Calculated properties

Sc₂PtPd, thin film exposing the (110) face, thickness t ≈ 9 Å | mBEEF | calculated band gap 0.00 eV
Ba₂InO₃Br(100) surface in P4/nmm, tetragonal, 6.4 Å slab | HSE06 | ionization energy 5.17 eV
HgGe2S2 in R-3m, Se substituting for S, 1 in 14 | r2SCAN (remark: doubtful: two programs disagree under PBEsol) | lattice constant c 32.42 Å
ordered CuAlSe₁.₅Te₀.₅ in C2, monoclinic, silver atom occupying a copper lattice site, x_Ag = 25% | HSE06 | lattice constant a 12.64 Å | lattice constant b 5.811 Å | lattice constant c 5.848 Å | mean distance from the doped site to its 4 nearest neighbours 2.654 Å | change in volume per atom 3.072 %
Mn₁₀FeCoNi₈ in I4/m, tetragonal | r2SCAN | density 7.655 g/cm³ | mean distance to the nearest neighbour 2.503 Å | lattice constant a 9.196 Å | lattice constant c 5.816 Å | mean distance from Fe to its 8 nearest neighbours 2.490 Å | mean distance from Co to its 8 nearest neighbours 2.492 Å
RhGeTe in Pbca, (001) surface, 11.5 Å film | HISS | electron affinity 4.80 eV
FeCo₃(112̄0) surface in R3̄m, rhombohedral, 6.2 Å slab | r2SCAN | net magnetic moment 2.13 μB/atom
Cu2CdSnTe4 in I-42m | HISS (remark: doubtful) | calculated widest gap near the Fermi level 1.149 eV
SnGeTe₃ in P3̄1m, trigonal, isolated sheet, 1 layer thick | LDA (remark: doubtful) | density of states within about 0.2 eV of the Fermi level 0.437 states/eV per atom
ordered Hf₀.₅Zr₀.₅V₂ in F4̄3m, cubic, niobium atom occupying a hafnium lattice site, 1 out of 4 | PBEsol | density of states within about 0.4 eV of the Fermi level 1.709 states/eV per atom
ordered Ta₂Ga₀.₅Al₀.₅C in P6̄m2, hexagonal | r2SCAN | formation energy -0.61 eV/atom
RbKPtTe₂ in Imm2, orthorhombic, sodium atom occupying a rubidium lattice site, 1 out of 8 | PET-OMat-S (machine-learned potential) | substitution energy 0.44 eV
NbZnGa(100) surface in P4/nmm, tetragonal, 7.3 Å slab | r2SCAN | work function 4.50 eV
RbCO₂ in Pbam, orthorhombic, fluorine atom occupying an oxygen lattice site (site 1 of 2), 1 out of 16 | PBEsol | net spin moment of the cell 1 μB | largest spin moment on one atom 0.140 μB
CuHgSI in Pna21, (010) surface, 8.3 Å film | HSEsol (remark: doubtful: it includes the strain energy of another functional's geometry) | surface energy 0.27 J/m2
VMo2 in Cmcm | PBEsol | density of states within about 0.4 eV of the Fermi level 0.589 states/eV per atom